Formula; Symmetry; System; Method; Remark; Result; expt.
Ni₂CuAl; I-4m2; (100) slab, 7.1 Å slab; optB88-vdW; -; mean density of states in a window of roughly ±0.2 eV centred on EF 0.732 states/eV per atom; -
Sc₂Fe₃Ir; R-3m; Co(Fe), 1 out of 12; HSEsol; -; "mean density of states in a window of roughly ±0.4 eV centred on EF 0.294 states/eV per atom; spin polarization near EF -13.33 %; net spin magnetization integrated over the cell 27.23 Bohr magnetons; largest local magnetic moment (spin contribution) 2.983 Bohr magnetons"; -
Ta₂B; I4/mcm; -; r²SCAN; -; "lattice constant a 5.798 Å; lattice parameter c 4.861 Å; mass density 15.15 g/cm³; mean NN distance 2.463 Å; mean interatomic distance between boron and its 10 nearest neighbouring atoms 2.470 Å"; a = 5.783 Å (tetragonal), density = 15.2 g/cm³ (tetragonal)
CsCo3O6; C2/m; (010) surface, 8.4 Å film; GGA-PBEsol; -; calculated electronic band gap 0.19 eV; -
Nb₃W₁₃; Amm2; -; r²SCAN; -; volume 16.3 Å³/atom; -
YRu₂GeP; I4mm; Cu(Ru), 1 out of 10; GGA-PBEsol; -; ΔE_sub 1.31 eV; -
YScCu; I4mm; -; HSE; -; calculated electronic band gap 0.00 eV; -
alpha-Zn₃P₂; P4₂/nmc; Te(Zn) (site 2 of 3), 1 out of 24; r2SCANh; -; "calculated widest band gap in the vicinity of the Fermi level 0.949 eV; calculated gap between the highest occupied and lowest unoccupied levels 0.949 eV"; undoped Zn3P2 (P42/nmc): band gap = 1.5 eV (300 K, direct)
Y₂InP; R-3m; -; SevenNet-0 (machine-learned potential); without LO-TO splitting; ω_max(Γ) 282 cm-1; -
Cs₂FeF₄; I4/mmm; -; r²SCAN; doubtful; electron effective mass 6.56 m_0; -
Ca₂RhAl₃; R-3m; Rh(Al)⁰, 24-atom supercell, referenced to the pure elements; HSE; doubtful: it includes the strain energy of another functional's geometry; ΔEf -0.80 eV; -
AsSe₂; C2; ultrathin sheet, number of layers: 2; DFT-LDA; -; electron effective mass 0.53 m_0; -
Ag₄SiSe₄; Cm; -; GGA-PBEsol; -; volume 21.6 Å³/atom; -
CaGa₂P₂O₇; R32; -; r2SCAN+rVV10; -; calculated electronic band gap 3.93 eV; -
Ca4GaSb; P4/mmm; neutral Ca vacancy, 24-atom cell; GGA-PBEsol; -; mean density of states in a window of roughly ±0.4 eV centred on EF 0.585 states/eV per atom; -
La5Sn2O12; C2/m; neutral Sn vacancy, 38-atom cell, from the pure elements; GGA-PBEsol; -; ΔEf 9.53 eV; -